Calculated properties

compound, system, functional, remark, minimum Sn-Sn interatomic distance in the cluster [angstrom], shortest distance to a surface S atom [angstrom], Σq_Bader over the cluster atoms [e], Σm_Hirshfeld over the cluster atoms (spin only) [μB], "E_adh (vs. isolated cluster at its as-adsorbed geometry, positive if bound) [eV]"
Sn2 cluster on freestanding monolayer MoS2 with one in 16 top S atoms missing, lowest-energy flat-lying configuration, r2SCAN+rVV10, the flat form isn't level, 2.83, 2.61, 0.90, 0.0, 3.71